{"compound": "Mg/Si co-substituted AlN in the layered hexagonal phase, kept flat, with cation-site fractions of 16.7% and 16.7%, respectively", "system": "stress-free, Al32Mg8Si8N48 SQS supercell, one configuration", "method": "HSE06 on r²SCAN+rVV10 geometries", "remark": "this method missed its lab check", "computed Eg (counting any defect levels) [eV]": 4.17}
{"compound": "zinc blende GaN in which O replaces 6.25% of the anions and 2.08% of the cation sites are vacant for charge compensation", "system": "Ga47N45O3 supercell, zero stress", "method": "HSE06 on r²SCAN+rVV10 geometries", "remark": "this method missed its lab check", "computed Eg (counting any defect levels) [eV]": 2.49}
{"compound": "Hf0.5Zr0.5O2 (polar orthorhombic Pca2₁) doped with Ca on 3.12% of the cation sublattice and charge-balanced by vacancies on 1.56% of O sites", "system": "(111) film, +2% biaxial strain, one Zr16Hf15CaO63 SQS", "method": "r²SCAN+rVV10", "remark": "not checked against measurements", "computed Eg (counting any defect levels) [eV]": 3.97}
{"compound": "oxygen-deficient antipolar Pbca Hf0.5Zr0.5O2 with cation fractions of 3.12% Al and 3.12% Ga compensated by vacancies at 1.56% of the oxygen positions", "system": "stress-free, Hf15Zr15AlGaO63 SQS supercell, one configuration", "method": "PBEsol", "remark": "not checked against measurements", "computed Eg (counting any defect levels) [eV]": 3.65}
{"compound": "vacancy-compensated Mg-doped HfO2 (monoclinic, P21/c) with 3.12% Mg on cation sites and 1.56% vacancies on O sites", "system": "polar-phase (111) in-plane lattice, ε∥ = +3%, this phase in its lowest-energy epitaxial orientation, single quasirandom Hf31MgO63 supercell", "method": "HSE06 on r²SCAN+rVV10 geometries", "remark": "not checked against measurements", "computed Eg (counting any defect levels) [eV]": 5.48}
{"compound": "perovskite modification of BaZrO3", "system": "(001) epilayer with -1% biaxial strain, sp. gr. I4/mcm", "method": "DD-PBE0 on r²SCAN+rVV10 geometries", "remark": "not checked against measurements", "computed Eg [eV]": 5.12}
{"compound": "sphalerite-type GaN with Zn and Ta occupying 4.17% and 2.08% of the cation sublattice, respectively", "system": "stress-free, Ga45Zn2TaN48 SQS supercell, one configuration", "method": "LDA", "remark": "the same calculation in HSE06 missed its lab check", "computed Eg (counting any defect levels) [eV]": 1.30}
{"compound": "RP-structured Sr3Ti2O7", "system": "(001) epilayer with -1% biaxial strain, sp. gr. I4/mmm", "method": "PBEsol", "remark": "not checked against measurements", "computed Eg [eV]": 1.98}
{"compound": "AlN with 4.17% cation-site B doping in the layered-hexagonal (h-BN-type) phase, layers held planar", "system": "stress-free, Al46B2N48 SQS supercell, one configuration", "method": "LDA", "remark": "the same calculation in HSE06 missed its lab check", "computed Eg (counting any defect levels) [eV]": 3.24}
{"compound": "wurtzite AlN with 25% Nd on the cation sublattice", "system": "zero external stress, single Al36Nd12N48 SQS cell, lowest-lying free (unconstrained) switching path found, 48-f.u. cell", "method": "HSE06 on r²SCAN+rVV10 geometries", "remark": "4f levels left out", "computed Eg (at the transition state) [eV]": 3.42}
{"compound": "ZnO with 75% cation-site Mg doping in the layered-hexagonal (h-BN-type) phase, layers held planar", "system": "stress-free, Mg36Zn12O48 SQS supercell, one configuration", "method": "HSE06 on r²SCAN+rVV10 geometries", "remark": "this method missed its lab check", "computed Eg (counting any defect levels) [eV]": 4.03}
{"compound": "monoclinic HfO2 of space group P21/c with a cation-site Zr fraction of 75%, dopants filling adjacent cation planes in sequence normal to the polar phase's b axis", "system": "Zr24Hf8O64 supercell, zero stress", "method": "r²SCAN", "computed Eg (counting any defect levels) [eV]": 4.22}
{"compound": "wurtzite Al0.75Sc0.25N with Mg on 4.17% of the cation sites and O on 4.17% of the anion sites", "system": "stress-free, Al34Sc12Mg2N46O2 SQS supercell, one configuration", "method": "HSE06", "remark": "this method missed its lab check", "computed Eg (counting any defect levels) [eV]": 4.52}
{"compound": "layered hexagonal (held flat) AlN with Zn on 12.5% of the cation sites and Ti on 12.5% of the cation sites", "system": "stress-free, one quasi-random Al36Zn6Ti6N48 cell", "method": "HSE06 on r²SCAN+rVV10 geometries", "remark": "this method missed its lab check", "computed Eg (counting any defect levels) [eV]": 1.66}
{"compound": "rutile TiO2 supercell (8 formula units) with 5 Zr substituting for Ti", "system": "one quasi-random cell, stress-free, space group Imm2", "method": "DD-PBE0 on r²SCAN+rVV10 geometries", "remark": "not checked against measurements", "computed Eg [eV]": 4.15}
{"compound": "rutile TiO2 codoped with 1 Al_Ti and 1 Ta_Ti per 16 f.u.", "system": "lowest arrangement found, stress-free, space group Fmmm", "method": "HSE06 on r²SCAN+rVV10 geometries", "remark": "not checked against measurements", "computed Eg [eV]": 3.42}
{"compound": "perovskite SrTiO3 with 1 Ba for Sr in 4 formula units", "system": "(110) film clamped to the lattice of SrRuO3, space group Pm", "method": "HSE06 on r²SCAN+rVV10 geometries", "remark": "not checked against measurements; functionals give different space groups; for one orientation of the dopants", "computed Eg [eV]": 3.47}
{"compound": "Li/Sc co-substituted ZnO in the layered hexagonal phase, kept flat, with cation-site fractions of 25% and 25%, respectively", "system": "stress-free, Zn24Li12Sc12O48 SQS supercell, one configuration", "method": "HSE06 on r²SCAN+rVV10 geometries", "remark": "this method missed its lab check", "computed Eg (counting any defect levels) [eV]": 2.94}
{"compound": "4-layer stack of BN in Ab Bc Cb Ba stacking", "system": "anion positions in capital letters, lowest atomic plane first", "method": "HSE06 on r²SCAN+rVV10 geometries", "remark": "not checked against measurements", "computed Eg [eV]": 5.51}
{"compound": "sphalerite-type AlN with Zn and Zr occupying 4.17% and 4.17% of the cation sublattice, respectively", "system": "stress-free, Al44Zn2Zr2N48 SQS supercell, one configuration", "method": "HSE06 on r²SCAN+rVV10 geometries", "remark": "this method missed its lab check", "computed Eg (counting any defect levels) [eV]": 3.18}
{"compound": "AlN with 33.3% cation-site Sc doping in the layered-hexagonal (h-BN-type) phase, layers held planar", "system": "εxx = εyy = +1% referred to the wurtzite phase's (0001) plane, one SQS realization, Al32Sc16N48", "method": "r²SCAN", "remark": "the same calculation in HSE06 missed its lab check", "computed Eg (counting any defect levels) [eV]": 1.75}
{"compound": "rocksalt-structured MgO/CaO superlattice with (111) interfaces", "system": "alternating 1 and 1 cation layers, stress-free, space group R-3m", "method": "r²SCAN+rVV10", "remark": "not checked against measurements", "computed Eg [eV]": 4.96}
{"compound": "tetragonal (P42/nmc) Hf0.5Zr0.5O2 with Ce on 18.8% of the cation sites", "system": "stress-free, one quasi-random Hf13Zr13Ce6O64 cell", "method": "HSE06", "remark": "not checked against measurements; the tetragonal cell is distorted, and is tetragonal only on average", "computed Eg (counting any defect levels) [eV]": 3.95}
{"compound": "Ce-doped m-HfO2 (P21/c), 12.5 cat% Ce", "system": "polar-phase (111) in-plane lattice, ε∥ = 0%, this phase in its lowest-energy epitaxial orientation, single quasirandom Hf28Ce4O64 supercell", "method": "HSE06 on r²SCAN+rVV10 geometries", "remark": "not checked against measurements; the monoclinic phase is strongly distorted", "computed Eg (counting any defect levels) [eV]": 3.99}